DFT results

With DFT (r2SCAN), we obtain for cubic K3HTe in Pm-3m a density ρ of 2.68 g/cc, a formation energy ΔEcp relative to the most competing phases of -20 meV/atom and an E_coh per atom of 2.30 eV atom⁻¹.
With r2SCAN+rVV10, we obtain for tetragonal Ra3Sn2O5S2 in I4/mmm a density ρ of 7.81 g/cc, a formation energy ΔEcp relative to the most competing phases of 55 meV/atom and an E_coh per atom of 4.93 eV atom⁻¹.
Calculations on Cu3ScS4 in I-42m with DFT (r2SCAN) yield a density ρ of 3.93 g/cc, a formation energy ΔEcp relative to the most competing phases of 123 meV/atom, an E_coh per atom of 4.21 eV atom⁻¹ and a density of states at the Fermi level of 0.69 per eV per atom.
Calculations on monoclinic Gd3BiTi4O14 in P2_1 with r2SCAN+U yield a density ρ of 6.82 g/cc and a formation energy ΔEcp relative to the most competing phases of -2 meV/atom.
With r2SCAN+rVV10, we obtain for orthorhombic Os3O8 in Cmmm a density ρ of 8.26 g/cc, a formation energy ΔEcp relative to the most competing phases of 80 meV/atom, an E_coh per atom of 5.44 eV atom⁻¹ and a density of states at the Fermi level of 0.30 per eV per atom.
With DFT (r2SCAN), we obtain for monoclinic BeB4S7 in C2 a density ρ of 2.72 g/cc, a formation energy ΔEcp relative to the most competing phases of 69 meV/atom and an E_coh per atom of 4.65 eV atom⁻¹.
With DFT (r2SCAN), we obtain for rhombohedral Be16BC7 in R3m a density ρ of 2.39 g/cc, a formation energy ΔEcp relative to the most competing phases of 215 meV/atom, an E_coh per atom of 5.06 eV atom⁻¹ and a density of states at the Fermi level of 0.09 per eV per atom.
Calculations on monoclinic BaCrTeO6 in C2 with DFT (r2SCAN) yield a density ρ of 5.16 g/cc, a formation energy ΔEcp relative to the most competing phases of 30 meV/atom and an E_coh per atom of 4.81 eV atom⁻¹.
Calculations on gamma′-Cu3Al with DFT (r2SCAN) yield a density ρ of 7.50 g/cc, a formation energy ΔEcp relative to the most competing phases of -2 meV/atom, an E_coh per atom of 4.02 eV atom⁻¹ and a density of states at the Fermi level of 0.32 per eV per atom.
With r2SCAN0, we obtain for CsPr2LuI2O12 in R-3 a density ρ of 5.37 g/cc and a formation energy ΔEcp relative to the most competing phases of 45 meV/atom.
With DFT (r2SCAN), we obtain for trigonal Zr5Al3 in P-3m1 a density ρ of 5.50 g/cc, a formation energy ΔEcp relative to the most competing phases of 50 meV/atom, an E_coh per atom of 5.30 eV atom⁻¹ and a density of states at the Fermi level of 0.76 per eV per atom. Experiment gives Zr5Al3 (phase not stated) a density of 5.392 g/cm³ (X-ray density).
Calculations on SrAl2C2 in P-3m1 with DFT (r2SCAN) yield a density ρ of 3.90 g/cc, a formation energy ΔEcp relative to the most competing phases of -4 meV/atom and an E_coh per atom of 5.07 eV atom⁻¹.
With r2SCAN+U, we obtain for orthorhombic RhVO4 (rhodium vanadate) in P2_12_12 a density ρ of 6.06 g/cc and a formation energy ΔEcp relative to the most competing phases of 54 meV/atom.
Calculations on VO in C2/m with r2SCAN+U yield a density ρ of 5.22 g/cc, a formation energy ΔEcp relative to the most competing phases of 128 meV/atom and a density of states at the Fermi level of 0.13 per eV per atom. Experimentally, VO (rock salt, Fm-3m) has a density of 5.55 g/cm³ (298.15 K, highly defective lattice, about 15% below X-ray density, pyknometry).
Calculations on orthorhombic Sc4Tc3In in Pmma with DFT (r2SCAN) yield a density ρ of 6.63 g/cc, a formation energy ΔEcp relative to the most competing phases of 136 meV/atom, an E_coh per atom of 4.89 eV atom⁻¹ and a density of states at the Fermi level of 0.99 per eV per atom.
Calculations on tetragonal Pb5InTe4 in I4/mmm with DFT-PBEsol yield a density ρ of 8.44 g/cc, a formation energy ΔEcp relative to the most competing phases of 80 meV/atom and a density of states at the Fermi level of 0.36 per eV per atom.